{"formula": "PtAu", "sg": "P-6m2", "xc": "revPBE", "mean Fermi velocity [10⁵ m/s]": 7.019}
{"formula": "ordered Hf0.5Zr0.5N", "sg": "P-6m2, #187", "case": "+1.2% uniaxial strain along [0001]", "xc": "GGA-PBE", "remark": "doubtful", "mean Fermi velocity [10⁵ m/s]": 5.586}
{"formula": "GaAuO2", "sg": "P4/mmm, #123", "xc": "r2SCAN+D3(BJ)", "mean Fermi velocity [10⁵ m/s]": 1.906}
{"formula": "PbAgCoFe", "sg": "F-43m, #216", "case": "on the lattice of FeCoCuPb", "xc": "WC", "mean Fermi velocity [10⁵ m/s]": 4.285, "largest spin moment on one atom [μB]": 2.926}